{"formula": "film of ThOTe(001) on GaAs(110), coincidence cell 2", "xc": "r²SCAN+rVV10 with HSE06 band edges", "valence band discontinuity ΔEv (positive if higher in ThOTe) [eV]": -0.275, "conduction band discontinuity ΔEc (positive if higher in ThOTe) [eV]": -1.04}
{"formula": "film of cubic LaAlO3(110) on Si(100), coincidence cell 3", "measured": "the interface of LaAlO3 with Si: conduction band offset = 2.4 eV (LaAlO3's edge is the higher); the interface of Si with LaAlO3 (amorphous): valence band offset = 3.2 eV (Si's edge is the higher)", "xc": "r²SCAN+rVV10 with HSE06 band edges", "valence band discontinuity ΔEv (positive if higher in LaAlO3) [eV]": -3.60, "conduction band discontinuity ΔEc (positive if higher in LaAlO3) [eV]": 0.153}
{"formula": "film of FeP2(101) on GaAs(100)", "xc": "r²SCAN+rVV10 with HSE06 band edges", "valence band discontinuity ΔEv (positive if higher in FeP2) [eV]": -0.407, "conduction band discontinuity ΔEc (positive if higher in FeP2) [eV]": -0.0988}
{"formula": "film of TiS3(001) on InF3(01-12)", "xc": "r²SCAN+rVV10 with HSE06 band edges", "valence band discontinuity ΔEv (positive if higher in TiS3) [eV]": 4.93, "conduction band discontinuity ΔEc (positive if higher in TiS3) [eV]": -0.426}
{"formula": "film of Si2N2O(010) on InF3(0001)", "xc": "r²SCAN+rVV10 with HSE06 band edges", "valence band discontinuity ΔEv (positive if higher in Si2N2O) [eV]": 3.70, "conduction band discontinuity ΔEc (positive if higher in Si2N2O) [eV]": 3.92}
{"formula": "film of AgCl(110) on CuGaS2(110)", "xc": "r²SCAN+rVV10 with HSE06 band edges", "valence band discontinuity ΔEv (positive if higher in AgCl) [eV]": -1.07, "conduction band discontinuity ΔEc (positive if higher in AgCl) [eV]": -0.897}
{"formula": "film of SrTa2O6(100) on CuInS2(110), coincidence cell 2", "xc": "r²SCAN+rVV10 with HSE06 band edges", "valence band discontinuity ΔEv (positive if higher in SrTa2O6) [eV]": -3.86, "conduction band discontinuity ΔEc (positive if higher in SrTa2O6) [eV]": -0.242}
{"formula": "film of InGaSb2(100) [zincblende (110)] on ScAuSn(110)", "xc": "r²SCAN+rVV10 with HSE06 band edges", "valence band discontinuity ΔEv (positive if higher in InGaSb2) [eV]": -0.540, "conduction band discontinuity ΔEc (positive if higher in InGaSb2) [eV]": -0.583}
{"formula": "Pa-3 PtAs2(100) on Pa-3 PtP2(100)", "xc": "r²SCAN+rVV10 with HSE06 band edges", "valence band discontinuity ΔEv (positive if higher in PtAs2) [eV]": 0.245}
{"formula": "film of Bi2SiO5(100) on ZnSe(110)", "xc": "r²SCAN+rVV10 with HSE06 band edges", "valence band discontinuity ΔEv (positive if higher in Bi2SiO5) [eV]": -1.85, "conduction band discontinuity ΔEc (positive if higher in Bi2SiO5) [eV]": -0.452}
{"formula": "film of OsAl2(110) on rhombohedral Al2O3(01-12), coincidence cell 2", "xc": "r²SCAN+rVV10 with HSE06 band edges", "valence band discontinuity ΔEv (positive if higher in OsAl2) [eV]": 3.96, "conduction band discontinuity ΔEc (positive if higher in OsAl2) [eV]": -3.20}
{"formula": "film of YNiSb(100) on Si(100), coincidence cell 2", "xc": "r²SCAN+rVV10 with HSE06 band edges", "valence band discontinuity ΔEv (positive if higher in YNiSb) [eV]": 0.409, "conduction band discontinuity ΔEc (positive if higher in YNiSb) [eV]": -0.306}
{"formula": "film of CaMg2As2(10-11) on CaCd2As2(10-11)", "xc": "r²SCAN+rVV10 with HSE06 band edges", "valence band discontinuity ΔEv (positive if higher in CaMg2As2) [eV]": -0.534, "conduction band discontinuity ΔEc (positive if higher in CaMg2As2) [eV]": 0.403}
{"formula": "Pnma GdScO3(001) on Pm-3m BaSnO3(110)", "xc": "r²SCAN+rVV10 with HSE06 band edges", "remark": "4f levels left out", "valence band discontinuity ΔEv (positive if higher in GdScO3) [eV]": 0.656, "conduction band discontinuity ΔEc (positive if higher in GdScO3) [eV]": 4.35}
{"formula": "film of cubic ZnS(100) on tetragonal HfO2(001), coincidence cell 2", "xc": "r²SCAN+rVV10 with HSE06 band edges", "valence band discontinuity ΔEv (positive if higher in ZnS) [eV]": 3.14, "conduction band discontinuity ΔEc (positive if higher in ZnS) [eV]": 0.236}
{"formula": "film of Au2O3(110) on cubic C(100)", "xc": "r²SCAN+rVV10 with HSE06 band edges", "valence band discontinuity ΔEv (positive if higher in Au2O3) [eV]": -0.0320, "conduction band discontinuity ΔEc (positive if higher in Au2O3) [eV]": -2.84}